Simulation summary

Calculations on amorphous La39Sc31Al30 oxide with r2SCAN with HSE06's shift (remark: a learned potential made the glass) yield a calculated Tauc gap of 5.410 eV and a refractive index at 633 nm of 1.946.